Computed values

1. ZnO, N-vacancy pair (N_O–V_Zn), charge +1, spin 1, about C1 symmetry, nucleus: Zn with 3 O at 1.92 to 1.95 Å and 1 N at 2.14 Å, 2.14 Å from the atom with the most spin: DD-PBE0 on HSE06 geometries eQV_zz/h (⁶⁷Zn) 30.2 MHz, Voronoi spin population of the atom 0.055 electrons